First-principles data

According to r2SCAN, the Cᵢ–Nᵢ pair in 4H-SiC (4H polytype, charge +1, Cs symmetry, atom: the defect's C, with 2 C and 1 Si as neighbours) has an on-site IFC along the stiffest principal axis (rest of the lattice fixed) of 80.9 eV/Å², a self-force constant along the middle principal axis with the rest of the lattice frozen of 51.6 eV/Å² and a smallest eigenvalue of the on-site force-constant matrix with all other atoms held fixed of 10.9 eV/Å².
According to r2SCAN, the Al_Si–Coᵢ pair in Si-I (charge 0, C3v symmetry, atom: the defect's Al, with 4 Si and 1 Co as neighbours) (remark: further local modes may be missing) has an on-site IFC along the stiffest principal axis (rest of the lattice fixed) of 17.7 eV/Å², a self-force constant along the middle principal axis with the rest of the lattice frozen of 8.32 eV/Å² and a smallest eigenvalue of the on-site force-constant matrix with all other atoms held fixed of 8.32 eV/Å².
At the r2SCAN level, the N_O–N_O pair in wurtzite ZnO (No. 186) (charge +2, C1 symmetry, atom: the other of the defect's two N, with 1 N and 2 Zn as neighbours) (remark: the structure may be metastable in r2SCAN; the structure changed as it relaxed) shows an on-site IFC along the stiffest principal axis (rest of the lattice fixed) of 131.8 eV/Å², a self-force constant along the middle principal axis with the rest of the lattice frozen of 2.68 eV/Å² and a smallest eigenvalue of the on-site force-constant matrix with all other atoms held fixed of 1.06 eV/Å².
According to r2SCAN, interstitial H in α-quartz SiO2 (P3221) (charge -1, C1 symmetry, atom: the defect's H, with 1 Si as neighbours) has an on-site IFC along the stiffest principal axis (rest of the lattice fixed) of 15.1 eV/Å², a self-force constant along the middle principal axis with the rest of the lattice frozen of 5.67 eV/Å², a smallest eigenvalue of the on-site force-constant matrix with all other atoms held fixed of 3.71 eV/Å² and a H − D isotopic difference in harmonic zero-point vibrational energy (ZPVE) of 76 meV.
According to r2SCAN, the Ga_Zn–Oᵢ pair in InGaZnO₄ (No. 10) (Ga and Zn ordered in rows, charge -1, C1 symmetry, atom: the defect's O, with 2 Ga and 1 Zn as neighbours) (remark: further local modes may be missing) has an on-site IFC along the stiffest principal axis (rest of the lattice fixed) of 41.7 eV/Å², a self-force constant along the middle principal axis with the rest of the lattice frozen of 18.9 eV/Å² and a smallest eigenvalue of the on-site force-constant matrix with all other atoms held fixed of 3.15 eV/Å².
At the r2SCAN level, interstitial H in wurtzite GaN (P63mc) (charge +1, C3v symmetry, atom: the defect's H, with 1 N and 1 Ga as neighbours) shows an on-site IFC along the stiffest principal axis (rest of the lattice fixed) of 44.5 eV/Å², a self-force constant along the middle principal axis with the rest of the lattice frozen of 1.22 eV/Å², a smallest eigenvalue of the on-site force-constant matrix with all other atoms held fixed of 1.21 eV/Å² and a H − D isotopic difference in harmonic zero-point vibrational energy (ZPVE) of 81 meV.
According to r2SCAN, the C_Si–Hf_Si pair in β-Si₃N₄ (No. 176) (charge -2, C1 symmetry, atom: the defect's C, with 2 N and 1 Si as neighbours) has an on-site IFC along the stiffest principal axis (rest of the lattice fixed) of 65.4 eV/Å², a self-force constant along the middle principal axis with the rest of the lattice frozen of 42.7 eV/Å² and a smallest eigenvalue of the on-site force-constant matrix with all other atoms held fixed of 11.5 eV/Å².
According to r2SCAN, a Cᵢ center in m-HfO₂ (charge +2, C1 symmetry, atom: the defect's C, with 2 O and 2 Hf as neighbours) has an on-site IFC along the stiffest principal axis (rest of the lattice fixed) of 50.3 eV/Å², a self-force constant along the middle principal axis with the rest of the lattice frozen of 41.8 eV/Å² and a smallest eigenvalue of the on-site force-constant matrix with all other atoms held fixed of 14.2 eV/Å².
At the r2SCAN level, the F_O–N_O pair in sinoite (Si₂N₂O) (charge 0, Cs symmetry, atom: the defect's F, with 2 Si as neighbours) shows an on-site IFC along the stiffest principal axis (rest of the lattice fixed) of 15.4 eV/Å², a self-force constant along the middle principal axis with the rest of the lattice frozen of 5.29 eV/Å² and a smallest eigenvalue of the on-site force-constant matrix with all other atoms held fixed of 3.71 eV/Å².
According to r2SCAN, interstitial H in 2H-WS2 (P63/mmc) (2H polytype, at the measured lattice, charge -1, Cs symmetry, atom: the defect's H, with 1 S as neighbours) has an on-site IFC along the stiffest principal axis (rest of the lattice fixed) of 8.42 eV/Å², a self-force constant along the middle principal axis with the rest of the lattice frozen of 2.36 eV/Å², a smallest eigenvalue of the on-site force-constant matrix with all other atoms held fixed of 1.80 eV/Å² and a H − D isotopic difference in harmonic zero-point vibrational energy (ZPVE) of 54 meV.
According to r2SCAN, the Ga_Al–Hᵢ pair in alpha-Al₂O₃ (charge -1, C3 symmetry, atom: the defect's H, with 1 Ga and 1 Al as neighbours) has an on-site IFC along the stiffest principal axis (rest of the lattice fixed) of 17.5 eV/Å², a self-force constant along the middle principal axis with the rest of the lattice frozen of 6.06 eV/Å², a smallest eigenvalue of the on-site force-constant matrix with all other atoms held fixed of 6.04 eV/Å² and a H − D isotopic difference in harmonic zero-point vibrational energy (ZPVE) of 85 meV.
At the r2SCAN level, N on Si's site in zinc-blende SiGe (F-43m) (an ordered alloy, charge +1, Td symmetry, atom: the defect's N, with 4 Ge as neighbours) shows an on-site IFC along the stiffest principal axis (rest of the lattice fixed) of 8.11 eV/Å², a self-force constant along the middle principal axis with the rest of the lattice frozen of 8.09 eV/Å² and a smallest eigenvalue of the on-site force-constant matrix with all other atoms held fixed of 8.06 eV/Å².
At the r2SCAN level, the C_O–C_O pair in beta-Ga₂O₃ (No. 12) (charge -2, at a 3-fold site of O, Ci but nearly C2h symmetry, atom: the other of the defect's two C, with 1 C and 3 Ga as neighbours) shows an on-site IFC along the stiffest principal axis (rest of the lattice fixed) of 27.3 eV/Å², a self-force constant along the middle principal axis with the rest of the lattice frozen of 25.6 eV/Å² and a smallest eigenvalue of the on-site force-constant matrix with all other atoms held fixed of 23.3 eV/Å².
At the r2SCAN level, the Hᵢ–Hᵢ pair in wurtzite AlN (No. 186) (charge 0, C3v symmetry, atom: one of the defect's two H, with 1 H as neighbours) shows an on-site IFC along the stiffest principal axis (rest of the lattice fixed) of 36.4 eV/Å², a self-force constant along the middle principal axis with the rest of the lattice frozen of 2.06 eV/Å², a smallest eigenvalue of the on-site force-constant matrix with all other atoms held fixed of 2.04 eV/Å² and a H − D isotopic difference in harmonic zero-point vibrational energy (ZPVE) of 72 meV.
According to r2SCAN, F on O's site next to N on O's site in cubic Y2O3 (Ia-3) (charge 0, C1 symmetry, atom: the defect's N, with 4 Y as neighbours) has an on-site IFC along the stiffest principal axis (rest of the lattice fixed) of 18.3 eV/Å², a self-force constant along the middle principal axis with the rest of the lattice frozen of 11.7 eV/Å² and a smallest eigenvalue of the on-site force-constant matrix with all other atoms held fixed of 11.2 eV/Å².
According to r2SCAN, the B_Ge–Sn_Ge pair in diamond-cubic Ge (No. 227) (at the measured lattice, charge -1, C3v symmetry, atom: the defect's B, with 3 Ge and 1 Sn as neighbours) has an on-site IFC along the stiffest principal axis (rest of the lattice fixed) of 11.5 eV/Å², a self-force constant along the middle principal axis with the rest of the lattice frozen of 11.5 eV/Å² and a smallest eigenvalue of the on-site force-constant matrix with all other atoms held fixed of 11.2 eV/Å².
At the r2SCAN level, the Al_Zr–Hᵢ pair in ordered Hf₀.₅Zr₀.₅O₂ (No. 7) (polar orthorhombic phase, Hf and Zr in alternate (001) planes, charge -2, C1 symmetry, atom: the defect's H, with 1 Hf, 5 O and 2 Zr as neighbours) shows an on-site IFC along the stiffest principal axis (rest of the lattice fixed) of 8.47 eV/Å², a self-force constant along the middle principal axis with the rest of the lattice frozen of 4.70 eV/Å², a smallest eigenvalue of the on-site force-constant matrix with all other atoms held fixed of 4.32 eV/Å² and a H − D isotopic difference in harmonic zero-point vibrational energy (ZPVE) of 67 meV.
According to r2SCAN, N on O's site next to Nb on Zr's site in monoclinic ZrO2 (P21/c) (charge 0, at a 4-fold site of O, C1 symmetry, atom: the defect's N, with 1 Nb, 3 Zr and 4 O as neighbours) has an on-site IFC along the stiffest principal axis (rest of the lattice fixed) of 24.1 eV/Å², a self-force constant along the middle principal axis with the rest of the lattice frozen of 14.2 eV/Å² and a smallest eigenvalue of the on-site force-constant matrix with all other atoms held fixed of 11.4 eV/Å².
At the r2SCAN level, interstitial H next to interstitial H in rutile TiO2 (P42/mnm) (charge +2, C1 symmetry, atom: the other of the defect's two H, with 1 O and 1 Ti as neighbours) (remark: the perfect host has unstable modes in r2SCAN) shows an on-site IFC along the stiffest principal axis (rest of the lattice fixed) of 43.1 eV/Å², a self-force constant along the middle principal axis with the rest of the lattice frozen of 4.06 eV/Å², a smallest eigenvalue of the on-site force-constant matrix with all other atoms held fixed of 1.99 eV/Å² and a H − D isotopic difference in harmonic zero-point vibrational energy (ZPVE) of 92 meV.
At the r2SCAN level, C on O's site next to C on O's site in bixbyite In2O3 (Ia-3) (charge +4, C1 symmetry, atom: the defect's C nearest to C, with 1 C, 3 In and 2 O as neighbours) (remark: further local modes may be missing) shows an on-site IFC along the stiffest principal axis (rest of the lattice fixed) of 44.2 eV/Å², a self-force constant along the middle principal axis with the rest of the lattice frozen of 23.9 eV/Å² and a smallest eigenvalue of the on-site force-constant matrix with all other atoms held fixed of 10.3 eV/Å².